We ran PET-OMAD-S (machine-learned potential) on TaNb2P3 in Cc, #9 and found that its E_f is -1.08 eV atom⁻¹. When IrCuAl2 in P4/mmm (at 8 GPa) is calculated with GGA-PBEsol, the lattice parameter along the a axis is 2.931 Å, the unit-cell parameter c is 5.880 Å, the ρ_calc is 10.19 g cm⁻³, the mean nearest-neighbour distance is 2.529 Å, the d_min(Ir–first shell) is 2.564 Å and the longest Ir–neighbour distance in the first coordination sphere is 2.564 Å. When LaCeB8C4 in I4/mmm is calculated with PET-OMat-S (machine-learned potential), the atomic volume is 9.3 Å^3/atom. We ran HSE on Sn4ZnS5 in I4/mmm, #139 (on the lattice of Sn4ZnSe5) and found that its calculated bandgap is 1.24 eV. We ran SevenNet-0 (machine-learned potential) on PdPtSbI in P3m1 (remark: without LO-TO splitting) and found that its highest Γ-point phonon frequency is 146 1/cm. When SnSiS4 in I-4 is calculated with GGA-PBEsol, the hole eff. mass (directional harmonic avg.) is 0.758 m₀. We ran GGA-PBE on NiCoSi4 in R-3m, #166 and found that its atomic volume is 13.0 Å^3/atom. When WPCl in P-6m2, #187 is calculated with PBE+D3(BJ), the atomic volume is 16.9 Å^3/atom. We ran PET-MAD-S 1.6 (machine-learned potential) on KAsTe2 in P4/mbm and found that its lowest zone-centre optic mode frequency (negative when imaginary) is -128.8 1/cm. When TiTaGe2Si2 in F222, #22 (-2.25% uniaxial strain along [100], other dimensions held) is calculated with DFT-LDA, the mean density of states in a window of roughly ±0.2 eV centred on EF is 0.282 states/eV per atom. We ran r²SCAN on La5Pb3Br in P6_3/mcm, #193 (on the lattice of La5Pb3Cl) (remark: without LO-TO splitting) and found that its highest Γ-point phonon frequency is 168 1/cm. When open-framework Si (Si24) is calculated with PET-OMat-S (machine-learned potential), the lowest zone-centre optic mode frequency (negative when imaginary) is 57.66 1/cm. When TaTiRu2 in P4/mmm, #123 (+3% biaxial strain in the (100) plane) is calculated with GGA-PBE, the mean density of states in a window of roughly ±0.2 eV centred on EF is 0.839 states/eV per atom. When MgGeN2 in R-3m, #166 is calculated with PET-OMat-S+D3(BJ) (machine-learned potential), the atomic volume is 9.4 Å^3/atom. We ran DFT-LDA on AlTiO3 in P3m1, #156 (on the lattice of AlYO3) and found that its mean density of states in a window of roughly ±0.2 eV centred on EF is 0.739 states/eV per atom, its spin polarisation near the Fermi level is 92.47 % and its largest atomic spin magnetic moment is 0.717 Bohr magnetons. Experimentally, unstrained SiO2 (cristobalite, P41212) has a density of 2.26 g/cm³ (X-ray density, phase in fly ash sintered at 1200 C, X-ray diffraction). Experimentally, unstrained SiO2 (α cristobalite, P41212) has a = 4.97, c = 6.92 Å. We ran GGA-PBEsol on α-cristobalite SiO2 in P4_12_12, #92 (+2% biaxial strain in the (100) plane) and found that its unit-cell parameter c is 7.178 Å, its ρ_calc is 2.135 g cm⁻³, its mean nearest-neighbour distance is 1.619 Å, its d_min(O–first shell) is 1.618 Å, its longest O–neighbour distance in the first coordination sphere is 1.620 Å and its out-of-plane strain normal to (100) is 0.245 %. When WMoSe4 in Pmma, #51 is calculated with GFN1-xTB (tight binding), the atomic volume is 19.3 Å^3/atom. In experiments on CdSe (P63mc), the bulk modulus is 55 GPa. When zinc-blende CdSe in F-43m is calculated with PET-OMat-S (machine-learned potential), the compression modulus is 44 GPa. As measured, unstrained AlSb (zincblende, F-43m) has a static permittivity of 11. When AlSb in F-43m, #216 (+2% biaxial strain in the (111) plane) is calculated with GGA-PBEsol (remark: doubtful), the static dielectric constant κ is 13.8. We ran GFN1-xTB (tight binding) on Al4P3As in R3m, #160 (-2% uniaxial strain along [1-100]) and found that its ΔE vs. the undeformed cell is 2.583 meV per atom and its uniaxial normal stress (compression negative) is -1.916 GPa. When In5AlP6 in Cm, #8 (+3% uniaxial strain along [001]) is calculated with GGA-PBEsol, the atomic volume is 24.7 Å^3/atom. When In3GaAl2Sb6 in P3m1, #156 (-1.5% biaxial strain in the (11-20) plane) is calculated with GGA-PBEsol, the out-of-plane strain normal to (11-20) is 1.150 %. We ran MACE-MPA-0 (machine-learned potential) on LaScNiO4 in I4mm (at 2 GPa) and found that its atomic volume is 12.1 Å^3/atom. We ran GGA-PBE on IrAgNiAl9 in P4mm, #99 and found that its E_f is -0.19 eV atom⁻¹.